{"compound": "orthorhombic Ba3Pd4Bi4", "space_group": "No. 71", "method": "r2SCAN+rVV10, harmonic", "lowest optical phonon at Γ (negative if imaginary) by r2SCAN [cm⁻¹]": -39, "highest phonon at Γ without the LO shift by r2SCAN [cm⁻¹]": 168, "lowest phonon among the waves that double the cell (negative if imaginary) by r2SCAN [cm⁻¹]": -38, "most imaginary phonon (negative, or 0 if there is none) by r2SCAN [cm⁻¹]": -39, "top of the phonon spectrum by r2SCAN [cm⁻¹]": 168}
{"compound": "tetragonal YAg2", "space_group": "No. 139", "method": "derived from r2SCAN, and from the RPA on the lowest face (on RPBE's orbitals, with r2SCAN's relaxation)", "ratio of shear modulus times atomic spacing to surface energy by the RPA": 7.12}
{"compound": "Dy5Bi4Te", "space_group": "I4/m", "method": "r2SCAN+rVV10", "remark": "100% if the elements aren't told apart", "share of the equilibrium shape on its main form of face [%]": 67}
{"compound": "rhombohedral V3MoO6", "space_group": "No. 148", "method": "r2SCAN+U", "density [g/cm³]": 5.22, "energy above competing phases [meV/atom]": 83}
{"compound": "beta-Si3N4", "space_group": "No. 176", "system": "carbon interstitial", "method": "the study of a defect (r2SCAN, against HSE06's band edges)", "defect's formation energy in mid-gap, under the growth that favours it [eV]": 6.93, "interstitial's formation energy in mid-gap, from its element [eV]": 6.93}
{"compound": "tetragonal TmAgTe2", "method": "r2SCAN+rVV10", "energy of formation [eV per atom]": -1.05}
{"compound": "monoclinic HgAu4Ge2S7(001) surface", "space_group": "No. 9", "method": "DFT-r2SCAN", "surface energy [J/m²]": 0.15}
{"compound": "orthorhombic Ba2CdAs2", "space_group": "No. 36", "method": "r2SCAN+rVV10", "energy of formation [eV per atom]": -1.16}
{"compound": "zinc-blende InN", "method": "DFT-HSE06", "net moment [μB per atom]": 0.00}
{"compound": "NbIrSi", "space_group": "Pnma", "system": "(210) surface", "method": "DFT-r2SCAN", "remark": "on (210), with the saddle 0.56 eV below the gas", "barrier to splitting gaseous H2O in r2SCAN [eV]": 0.00}
{"compound": "monoclinic Y5ScN6(131) surface", "space_group": "No. 12", "system": "atoms: as cut", "method": "band alignment in G0W0 (on r2SCAN's bands)", "ionisation energy by G0W0 [eV]": 4.32, "electron affinity by G0W0 [eV]": 3.20}
{"compound": "orthorhombic Rb2HgSe2", "space_group": "No. 72", "method": "r2SCAN+rVV10", "shear modulus [GPa]": 7, "Young's modulus [GPa]": 19}
{"compound": "SrAg6Ga2", "space_group": "P4/mmm", "method": "r2SCAN+rVV10", "net moment [μB per atom]": 0.00}
{"compound": "cubic CaNi7O12(110) surface", "space_group": "No. 204", "method": "DFT-r2SCAN", "adsorption energy of O by r2SCAN [eV]": 2.401, "adsorption energy of OOH by r2SCAN [eV]": 3.45, "adsorption energy of O less that of OOH by r2SCAN [eV]": -1.05}
{"compound": "triclinic Cu8Mn7FeO16", "space_group": "No. 2", "method": "r2SCAN+U", "remark": "the magnetic order is undecided", "largest atomic moment [μB]": 3.94, "magnetisation [T]": 0.03, "lead of parallel spins over the best other order [meV per magnetic atom]": -26}
{"compound": "rhombohedral ordered Ba0.2Sr0.8O", "space_group": "No. 166", "method": "DFT-r2SCAN", "bulk modulus [GPa]": 89}
{"compound": "Mo3Te4", "space_group": "R-3", "method": "DFT-PBEsol", "net moment [μB per atom]": 0.00}
{"compound": "Ba3Al2Si2", "space_group": "Immm", "method": "r2SCAN+rVV10", "energy of formation [eV per atom]": -0.47}
{"compound": "triclinic Na2Ni(C3H2O3N3)4·6H2O", "space_group": "No. 2", "method": "r2SCAN+rVV10", "volume [Å³ per atom]": 9.1}
{"compound": "KNa2GdI6", "space_group": "R3", "method": "an estimate of Ce³⁺'s light (r2SCAN+U ΔSCF and a learned potential's force constants)", "estimated Stokes shift of Ce³⁺ [eV]": 0.09, "estimated width of each of Ce³⁺'s two emission bands at 300 K [meV]": 116}
{"compound": "cubic Ti4CN3", "space_group": "No. 221", "system": "Hf in dilute solid solution", "method": "DFT-r2SCAN", "heat of solution of Hf [eV]": -1.98, "heat of solution of Hf at saturation [eV]": 0.28, "change of volume by one atom of Hf [Å³]": 5.0}
{"compound": "orthorhombic Sc2TiO5", "space_group": "No. 63", "method": "derived from HSE06, and from the study of self-trapping (r2SCAN, with the carrier's self-interaction removed), with any spin-orbit correction", "theoretical band gap, with any spin-orbit shift, less the depth of the self-trapped hole's level [eV]": 3.00}
{"compound": "cubic Rh3Si7(211) surface", "space_group": "No. 229", "method": "DFT-r2SCAN", "surface energy [J/m²]": 1.11}
{"compound": "Co16SnSi15", "space_group": "Fm-3m", "method": "DFT-r2SCAN", "energy of formation [eV per atom]": -0.25}